Computed values

- Xe [Im-3m], +1.2% shear strain between [001] and [110]: CHGNet 0.3.0+D3(BJ) (machine-learned potential) energy relative to the unstrained cell 0.015 meV/atom, shear stress 0.023 GPa
- SeTe$_2$ [R3m], -1.2% biaxial strain in the (0001) plane: r²SCAN+D3(BJ) volume 30 Å³ per atom
- Hf2Pt6B [Fm-3m]: GAM energy of formation -0.7 eV per atom
- N$_3$Rb [R-3m]: HSE06 mean electron mass 0.90 electron masses